Within transition-state theory on r²SCAN+rVV10, the reaction HfCp(NMe2)3 → C11H22HfN3* + H* (by C-H scission; HfCp(NMe2)3 = (cyclopentadienyl)tris(dimethylamido)hafnium) at a full inhibitor layer of 3-hexyne (bound by hexyne → C6H9* + ½ H2; 3.4 per nm²) on bare W(110) slab (1.48 nm² periodic slab, gas held at 10 Pa) (remark: not checked against measurements; a product has no bond to the surface, and might desorb; assumes that the H is carried off; with estimated vibrations) is found to have a log10 of the net rate per site in s⁻¹, ignoring competing reactions (150 °C) of -27.5, a log10 of the net rate per site in s⁻¹, ignoring competing reactions (250 °C) of -23.6 and a log10 of the net rate per site in s⁻¹, ignoring competing reactions (350 °C) of -20.9.
Within transition-state theory on rev-vdW-DF2//r²SCAN+rVV10, the reaction SiCl4 → SiCl3* + Cl* on dried a-SiO$_2$ with strained, exposed Si sites and 1.4 free OH/nm² (1.45 nm² periodic slab, gas held at 10 Pa) (remark: this method missed its lab check on sticking probabilities; one patch of a glass that a learned potential made; the slab has a lower form; with estimated vibrations) is found to have a log10 of the net rate per site in s⁻¹, ignoring competing reactions (150 °C) of -7.0, a log10 of the net rate per site in s⁻¹, ignoring competing reactions (250 °C) of -5.7, a log10 of the net rate per site in s⁻¹, ignoring competing reactions (350 °C) of -4.8 and a log10 of the net rate per site in s⁻¹, ignoring competing reactions (450 °C) of -4.1.
Within transition-state theory on optB88-vdW//r²SCAN+rVV10, the reaction PhNMe2 → C8H10N* + H* (by C-H scission; PhNMe2 = N,N-dimethylaniline) on bare Cu(111) slab (0.88 nm² periodic slab, gas held at 10 Pa) (remark: r2SCAN+rVV10 missed its lab check on sticking probabilities; assumes that the H is carried off) is found to have a log10 of the net rate per site in s⁻¹, ignoring competing reactions (150 °C) of -0.5, a log10 of the net rate per site in s⁻¹, ignoring competing reactions (250 °C) of -0.6, a log10 of the net rate per site in s⁻¹, ignoring competing reactions (350 °C) of -0.6 and a log10 of the net rate per site in s⁻¹, ignoring competing reactions (450 °C) of -0.5.
The reaction [C6H5N]H* + GaCl3 → [C6H5N]GaCl2* + HCl at a full inhibitor layer of aniline (bound by aniline → C6H6N* + ½ H2; 2.6 per nm²) on bare Mo(110) slab (1.54 nm² periodic slab, gas held at 10 Pa) was studied in transition-state theory on optB88-vdW//r²SCAN+rVV10 (remark: not checked against measurements; from a constrained structure, not a true saddle; the true top may be higher; with estimated vibrations), where its log10 of the net rate per site in s⁻¹, ignoring competing reactions (150 °C) equals -10.6, its log10 of the net rate per site in s⁻¹, ignoring competing reactions (250 °C) equals -6.3 and its log10 of the net rate per site in s⁻¹, ignoring competing reactions (350 °C) equals -5.0.
The reaction Ru(tmm)(CO)3 → Ru(tmm)(CO)2* + CO* (Ru(tmm)(CO)3 = tricarbonyl(trimethylenemethane)ruthenium) at a full inhibitor layer of acetic acid (bound by AcOH → C2H3O2* + ½ H2; 7.6 per nm²) on bare Ru(0001) slab (1.57 nm² periodic slab, gas held at 10 Pa) was studied in transition-state theory on rev-vdW-DF2//r²SCAN+rVV10 (remark: not checked against measurements; a surface atom is drawn up, over an unknown barrier; from a constrained structure, not a true saddle; its electronic state is in doubt; other bonds change too; the final products' energy is unknown; with estimated vibrations), where its log10 of the net rate per site in s⁻¹, ignoring competing reactions (150 °C) equals -72.9, its log10 of the net rate per site in s⁻¹, ignoring competing reactions (250 °C) equals -59.2 and its log10 of the net rate per site in s⁻¹, ignoring competing reactions (350 °C) equals -49.8.
The reaction [CHO2]* + MoCl5 → Cl* + [CHO2]MoCl4* at a full inhibitor layer of HCOOH (bound by HCOOH + OH* → CHO2* + H2O; 4.5 per nm²), less one molecule per cell, on OH-terminated amorphous Al$_2$O$_3$ (7.2 OH nm⁻²) (1.11 nm² periodic slab, gas held at 10 Pa) was studied in transition-state theory on r²SCAN+rVV10 (remark: not checked against measurements; one patch of a glass that a learned potential made; other bonds change too; the product can fall back, so it assumes a further step that takes 1 s; the slab has a lower form; with estimated vibrations), where its log10 of the net rate per site in s⁻¹, ignoring competing reactions (250 °C) equals -13.1, its log10 of the net rate per site in s⁻¹, ignoring competing reactions (400 °C) equals -12.3 and its log10 of the net rate per site in s⁻¹, ignoring competing reactions (550 °C) equals -12.5.
The reaction HfCl4 → HfCl3* + Cl* at a full inhibitor layer of ethanol (bound by EtOH → C2H5O* + ½ H2; 5.4 per nm²) on bare Co(0001) (1.47 nm² cell, gas at 10 Pa) was studied in transition-state theory on rev-vdW-DF2//r²SCAN+rVV10 (remark: not checked against measurements; from a constrained structure, not a true saddle; the inhibitors move aside, over an unknown barrier; the product can fall back, so it assumes a further step that takes 1 s; the top may be a constrained point on the way into the layer; with estimated vibrations), where its log10 of the net rate per site in s⁻¹, ignoring competing reactions (150 °C) equals -7.8, its log10 of the net rate per site in s⁻¹, ignoring competing reactions (250 °C) equals -8.7 and its log10 of the net rate per site in s⁻¹, ignoring competing reactions (350 °C) equals -9.3.
The reaction O-[C3H9Si]* + HfCl4 → O-HfCl3* + [C3H9Si]Cl at a full inhibitor layer of (dimethylamino)trimethylsilane (bound by SiMe3(NMe2) + H* → SiC3H9* + C2H7N; 2.5 per nm²), less one molecule per cell, on OH-terminated amorphous HfO$_2$ (6.7 OH nm⁻²) (1.19 nm² periodic slab, gas held at 10 Pa) was studied in transition-state theory on ωB97M-V//r²SCAN+rVV10 (remark: not checked against measurements; one patch of a glass that a learned potential made; with estimated vibrations), where its log10 of the net rate per site in s⁻¹, ignoring competing reactions (150 °C) equals -14.9, its log10 of the net rate per site in s⁻¹, ignoring competing reactions (250 °C) equals -9.6 and its log10 of the net rate per site in s⁻¹, ignoring competing reactions (350 °C) equals -5.9.